Simulation summary

With r2SCAN with semicore states, we obtain for an O atom (bonded to 2 Ga and 1 Zn at 1.82 to 1.95 Å) in amorphous gallium-zinc oxide (1:1 Ga:Zn) (no defects, quench #3) (remark: such values missed their lab check; a learned potential made the glass) a ¹⁷O QCC (C_Q) of 4.03 MHz.
Calculations on an O atom (bonded to 2 In and 2 Ga; 3.12 Å from the defect) at an O vacancy holding two H (charge +2; as one H on metal and a hydroxyl; the missing O was bonded to 2 In and 1 Ga; nearest metals Ga at 1.9 Å, In at 2.7 Å, Ga at 3.0 Å, Ga at 3.2 Å and In at 3.4 Å) in amorphous In-Ga oxide (In:Ga = 1:2) with HSE06 on r2SCAN geometries (remark: such values missed their lab check; a learned potential made the glass) yield a ¹⁷O QCC (C_Q) of 3.27 MHz.
With LAK on r2SCAN geometries, we obtain for an O atom (bonded to 4 In; 1.77 Å from the defect) at interstitial H (charge -1; as a hydroxyl; nearest metals Zn at 2.5 Å, In at 2.6 Å, In at 2.6 Å, In at 2.7 Å and In at 3.1 Å) in amorphous indium-zinc oxide (5:1 In:Zn) (remark: such values missed their lab check; a learned potential made the glass; it may ionize in a larger cell; metals trap two of the electrons, and in HSE06 such forms are almost never as stable as charge +1; includes a lasting rearrangement of the glass) a ¹⁷O QCC (C_Q) of -2.71 MHz.
With r2SCAN, we obtain for an O atom (bonded to 1 In and 2 Ga; 3.85 Å from the defect) at an O vacancy (charge +2; the missing O was bonded to 2 Ga and 1 Zn; nearest metals Zn at 2.0 Å, Ga at 2.3 Å, Ga at 2.6 Å, In at 3.0 Å and Ga at 3.7 Å) in amorphous multicomponent oxide with In, Ga and Zn cations in a mole ratio of 1:4:1 (remark: such values missed their lab check; a learned potential made the glass; includes a lasting rearrangement of the glass) a ¹⁷O QCC (C_Q) of 2.77 MHz and a quadrupolar asymmetry of 0.57.
Calculations on an O atom (bonded to 2 Ga and 2 Zn; 3.36 Å from the defect) at an O vacancy (charge +2; the missing O was bonded to 1 Ga and 3 Zn; nearest metals Zn at 2.0 Å, Zn at 2.0 Å, Ga at 2.2 Å, Zn at 2.8 Å and Ga at 3.0 Å) in amorphous multicomponent oxide with In, Ga and Zn cations in a mole ratio of 1:3:6 with r2SCAN (remark: such values missed their lab check; a learned potential made the glass; includes a lasting rearrangement of the glass) yield a ¹⁷O QCC (C_Q) of -2.71 MHz and a quadrupolar asymmetry of 0.78.
With r2SCAN with semicore states, we obtain for an O atom (bonded to 1 Ga and 3 Zn at 1.85 to 2.23 Å) in amorphous gallium-zinc oxide (1:5 Ga:Zn) (no defects, quench #4) (remark: such values missed their lab check; a learned potential made the glass) a ¹⁷O QCC (C_Q) of 3.90 MHz.
With LAK on r2SCAN geometries, we obtain for an O atom (bonded to 3 Ga; 2.79 Å from the defect) at an O vacancy (charge 0; the missing O was bonded to 2 Ga and 1 Zn; nearest metals Ga at 1.6 Å, Ga at 1.6 Å, Zn at 2.3 Å, Ga at 2.9 Å and Ga at 3.2 Å) in amorphous gallium-zinc oxide (5:1 Ga:Zn) (remark: such values missed their lab check; a learned potential made the glass) a ¹⁷O QCC (C_Q) of 5.25 MHz.
Calculations on an O atom (bonded to 2 In and 2 Ga at 1.85 to 2.64 Å) in amorphous In-Ga oxide (In:Ga = 2:1) (defect-free, quenched sample 7) with LAK on r2SCAN geometries (remark: such values missed their lab check; a learned potential made the glass) yield a ¹⁷O QCC (C_Q) of 3.34 MHz.